WC predicts that a (001) film of LiTiO2 (about 8 Å thick) has a work function of 2.5 eV.
DFT (PBEsol) predicts that β-O<sub>2</sub>Sb(001) (C2/c, no. 15) (3.9 Å thick film) has a work function of 6.1 eV.
DFT (PBEsol) predicts that Cd(001) (I4/mmm, no. 139) (4.3 Å thick film) has a work function of 3.9 eV. Experiment gives Cd (P63/mmc) a work function of 4.12 eV.
RPBE gives AgAlCu(11-20) (P3m1, no. 156) (7.0 Å thick film) a work function of 4.0 eV.
DFT (PBE) gives alpha-Ga(010) (19.1 Å thick film) a work function of 4.6 eV. Experimentally, Ga (Cmce) has a work function of 4.12 eV (photoelectric).
DFT (PBE) gives GeSiW(100) (I4mm, no. 107) (9.9 Å thick film) a work function of 4.8 eV.
hybrid DFT (HSE06) gives ordered RuGe<sub>0.5</sub>Si<sub>0.5</sub>(001) (P2<sub>1</sub>, no. 4) (4.8 Å thick film) a work function of 4.8 eV.
DFT (PBEsol) predicts that CoMo<sub>2</sub>S<sub>4</sub>(100) (C2/m, no. 12) (16.9 Å thick film) has a work function of 3.9 eV.
DFT (LDA) gives CoCuTi<sub>2</sub>(010) (P2<sub>1</sub>/m, no. 11) (4.5 Å thick film) a work function of 4.0 eV.
DFT (PBEsol) predicts that the (101) surface of SrCo2Ge2 (I4/mmm) (7.5 Å film) has a work function of 4.0 eV.
rev-vdW-DF2 gives CHfNZr(11-20) (R3m, no. 160) (6.5 Å thick film) a work function of 3.6 eV.
DFT (PBEsol) gives B2 AlCo(110) (4.0 Å thick film) a work function of 4.6 eV.
DFT (PBEsol) gives Au<sub>4</sub>Pd(001) (C2/m, no. 12) (18.0 Å thick film) a work function of 5.2 eV.
DFT (LDA) predicts that AuCuSn<sub>2</sub>(001) (Pnnm, no. 58) (6.4 Å thick film) has a work function of 4.6 eV.
DFT (PBE) gives a (1 0 0)-oriented Lu2Al2GeSi surface (Imm2) (5.9 Å thick layer) (remark: doubtful: the cell's symmetry or starting geometry may have kept it from a lower structure) a work function of 3.8 eV.
DFT (PBE) predicts that NaPd<sub>3</sub>(100) (I4/mmm, no. 139) (7.9 Å thick film) has a work function of 4.0 eV.
DFT (LDA) gives a slab cut parallel to the (010) plane of Si<sub>2</sub>Ti (roughly 8 Å in thickness, outermost Si sites occupied by Ge) a work function of 4.8 eV.
r²SCAN+rVV10 predicts that the (10-10) surface of Pd6GeSi2 (P-62m) (22.7 Å film) has a work function of 4.8 eV.
WC gives CoSiV(100) (Pnma, no. 62) (11.8 Å thick film) a work function of 4.7 eV.
BLYP gives SiTi(100) (Cmmm, no. 65) (3.6 Å thick film) a work function of 3.0 eV.
optB86b-vdW predicts that a slab cut parallel to the (001) plane of NiSi (ca. 11 Å thick) has a work function of 4.6 eV.
DFT (PBE) predicts that a sheet of Sn3H has a work function of 4.6 eV.
DFT (PBE) predicts that a slab cut parallel to the (0001) plane of Si<sub>2</sub>Ta (roughly 11 Å in thickness, outermost Ta sites occupied by Nb) has a work function of 4.1 eV.
DFT (PBE) predicts that As<sub>2</sub>FeKNi(100) (I-4m2, no. 119) (5.7 Å thick film) (remark: doubtful) has a work function of 3.8 eV.